Computed values

ZrRhSi (101) (Pnma, no. 62), ZrSi termination above Zr / DFT-r2SCAN / outer atoms move out from slab middle (Zr) -0.11 Å / outer atoms move out from slab middle (Si) -0.04 Å
Y5Sn3 (P63/mcm), (10-10) surface, ending in Sn over Y / DFT-r2SCAN / outer atoms move out from slab middle (Sn) -0.01 Å
CuTaS3 (102) (Pnma, no. 62), Cu termination above S, S, S, Ta, Ta, S and Cu / DFT-r2SCAN / outer atoms move out from slab middle (Cu) -0.25 Å
barium hexafluorosilicate (BaSiF6) (R-3m, no. 166), (11-20)-oriented surface, 2 F termination above BaSiF2 / DFT-r2SCAN / outer atoms move out from slab middle (F) 0.01 Å
Hf2NbIn (P4/mmm), (100) surface, ending in half a plane of Hf over NbIn / DFT-r2SCAN / outer atoms move out from slab middle (Hf) -0.31 Å
Ag3Rh(PO4)2 (C2/m), (001) surface, ending in half a plane of Ag over O / DFT-r2SCAN / outer atoms move out from slab middle (Ag) -0.35 Å
rock-salt SrO (Fm-3m), (110) surface, ending in SrO over SrO / DFT-r2SCAN / outer atoms move out from slab middle (Sr) -0.09 Å / outer atoms move out from slab middle (O) -0.19 Å
InAl2P3 (010) (Cc, no. 9), InAlP termination above P / DFT-r2SCAN / outer atoms move out from slab middle (In) -0.40 Å / outer atoms move out from slab middle (Al) -0.49 Å / outer atoms move out from slab middle (P) 0.16 Å
CaAgO2 (110) (Cmme, no. 67), half a plane of CaAg termination above 2 O / DFT-r2SCAN / outer atoms move out from slab middle (Ag) -0.58 Å / outer atoms move out from slab middle (Ca) -0.34 Å
In4Te3Se (10-1) (P2/c, no. 13), In4Te3Se termination above In4Te3Se / r2SCAN+rVV10 / outer atoms move out from slab middle (Te) 0.30 Å / outer atoms move out from slab middle (Se) 0.02 Å
CsYbS2 (0001) (R-3m, no. 166), half a plane of Cs termination above S / r2SCAN+rVV10 / outer atoms move out from slab middle (Cs) -0.30 Å
BaMn2Sn2 (101) (I4/mmm, no. 139), Sn termination above Mn / DFT-r2SCAN / outer atoms move out from slab middle (Sn) 0.00 Å
Sr2Pd3Ge (0001) (R-3m, no. 166), half a plane of Ge termination above Sr / DFT-r2SCAN / outer atoms move out from slab middle (Ge) -0.40 Å
Ca2Ta2O7 (Cmc21), (010) surface, ending in CaO over O / DFT-r2SCAN / outer atoms move out from slab middle (O) -0.02 Å / outer atoms move out from slab middle (Ca) -0.65 Å
PrCuPb (0001) (P63/mmc, no. 194), half a plane of Pr termination above CuPb / DFT-r2SCAN / outer atoms move out from slab middle (Pr) -0.42 Å
delafossite AgScO2 (01-12) (R-3m, no. 166), O termination above AgSc / DFT-r2SCAN / outer atoms move out from slab middle (O) -0.12 Å
MgCuP (001) (Pnma, no. 62), Mg termination above P / DFT-r2SCAN / outer atoms move out from slab middle (Mg) -0.15 Å
HoAu2 (101) (I4/mmm, no. 139), Au termination above Ho / DFT-r2SCAN / outer atoms move out from slab middle (Au) -0.13 Å
ZrTiSe4 (001) (P2/m, no. 10), 2 Se termination above ZrTi / r2SCAN+rVV10 / outer atoms move out from slab middle (Se) 0.01 Å
WMn2B4 (011) (Immm, no. 71), half a plane of W termination above Mn / DFT-r2SCAN / outer atoms move out from slab middle (W) -0.23 Å
brookite (titanium dioxide), (001)-oriented surface, O termination above O and Ti / DFT-r2SCAN / outer atoms move out from slab middle (O) 0.15 Å
monoclinic potassium tetrafluoroargentate(II), (10-2)-oriented surface, K termination above F and F / DFT-r2SCAN / outer atoms move out from slab middle (K) -0.05 Å
Nb4SiTe4 (110) (Pbam, no. 55), Te termination above Te, Te, Te, Te and 2 Nb / r2SCAN+rVV10 / outer atoms move out from slab middle (Te) 0.01 Å
SrAgSeF (001) (P4/nmm, no. 129), half a plane of Ag termination above Se / DFT-r2SCAN / outer atoms move out from slab middle (Ag) -0.76 Å
Y3SiS2 (Immm), (011) surface, ending in half a plane of Y over S, Y and Si / DFT-r2SCAN / outer atoms move out from slab middle (Y) -0.32 Å
Ni2Sc2O7 (110) (Fd-3m, no. 227), half a plane of O termination above half a plane of NiSc, half a plane of O and NiScO3 / r2SCAN+U / outer atoms move out from slab middle (O) -0.11 Å
manganese(III) sulfide (Mn2S3) (R-3, no. 148), (0001)-oriented surface, half a plane of Mn termination above 3 S / DFT-r2SCAN / outer atoms move out from slab middle (Mn) -0.58 Å
TiSi2O6 (11-1) (C2/c, no. 15), O termination above Si / DFT-r2SCAN / outer atoms move out from slab middle (O) -0.13 Å
ScVPt2Sn2 (010) (Pmn21, no. 31), ScSn termination above Pt / DFT-r2SCAN / outer atoms move out from slab middle (Sn) 0.08 Å / outer atoms move out from slab middle (Sc) -0.01 Å
Ag3TaTe4 (100) (P-43m, no. 215), half a plane of Ag termination above 2 Te / r2SCAN+rVV10 / outer atoms move out from slab middle (Ag) -0.29 Å
IrV3O9 (100) (C2/c, no. 15), half a plane of Ir termination above O / r2SCAN+U / outer atoms move out from slab middle (Ir) -0.81 Å
Sc2MgGa2 (100) (P4/mbm, no. 127), half a plane of Mg termination above Ga / DFT-r2SCAN / outer atoms move out from slab middle (Mg) -0.08 Å